Calculated properties

Q: What does HSE12s give for Ag6 Ba1 Mg4 Sr1 (P6/mmm)?
A: The electronic DOS in a window of about ±0.4 eV centered on the Fermi energy is 0.417 states/eV per atom and the largest normal-mode wavenumber at the simulation cell's Brillouin-zone center is 238.9 cm-1.

Task: estimate the mBEEF result for Be (P6_3/mmc).
Answer: electronic DOS in a window of about ±0.4 eV centered on the Fermi energy 0.058 states/eV per atom

Q: What does r2SCAN-L give for Cu4 Ni2 Pt1 Rh1 (Fmm2)?
A: The electronic DOS in a window of about ±0.4 eV centered on the Fermi energy is 0.959 states/eV per atom, the spin polarization near the Fermi level is -29.59 % and the largest single-site spin moment (m_max) is 0.563 μ_B.

Task: estimate the WC result for Ca2 Cd2 Ge1 Si1 (Imma) (remark: doubtful).
Answer: electronic DOS in a window of about ±0.4 eV centered on the Fermi energy 0.255 states/eV per atom

Q: What does HSE06 give for Hf1 N6 Zr5 (P-6m2)?
A: The electronic DOS in a window of about ±0.4 eV centered on the Fermi energy is 0.203 states/eV per atom.

Q: What does r2SCAN+D3(BJ) give for HfMo3S6Te2 (P3m1)?
A: The electronic DOS in a window of about ±0.4 eV centered on the Fermi energy is 0.176 states/eV per atom.

Q: What does PBEsol give for Ta4GeSi7 (P4mm)?
A: The electronic DOS in a window of about ±0.4 eV centered on the Fermi energy is 0.281 states/eV per atom, the Hill-averaged shear modulus GH is 151.0 GPa, the Hill-averaged Young's modulus is 357.8 GPa, the elastic stiffness constant C11 is 429.0 GPa, the elastic stiffness constant C12 is 4.82 GPa and the elastic stiffness constant C13 is 107.4 GPa.

Q: What does r2SCAN give for Ta3MoV2C6 (P4mm)?
A: The electronic DOS in a window of about ±0.4 eV centered on the Fermi energy is 0.466 states/eV per atom.

Task: estimate the PBEsol result for C6 Nb1 Ta4 Ti1 (P3m1).
Answer: electronic DOS in a window of about ±0.4 eV centered on the Fermi energy 0.314 states/eV per atom, Hill-averaged shear modulus GH 224.6 GPa, Hill-averaged Young's modulus 547.7 GPa, elastic stiffness constant C11 613.6 GPa, elastic stiffness constant C12 164.9 GPa and elastic stiffness constant C13 200.4 GPa

Task: estimate the BLYP result for Co3 Fe1 Sn8 (P422).
Answer: electronic DOS in a window of about ±0.4 eV centered on the Fermi energy 0.700 states/eV per atom

Task: estimate the r2SCAN result for Nb1 Ru3 Ta2 (Cmmm).
Answer: electronic DOS in a window of about ±0.4 eV centered on the Fermi energy 0.853 states/eV per atom and largest normal-mode wavenumber at the simulation cell's Brillouin-zone center 220.4 cm-1

Task: estimate the vdW-DF2 result for Ta2VIr3Rh3Zn3 (Imm2).
Answer: electronic DOS in a window of about ±0.4 eV centered on the Fermi energy 0.526 states/eV per atom and enthalpy of mixing ΔH_mix from the I-4m2 end members TaIrRhZn and VIrRhZn 1.006 meV/atom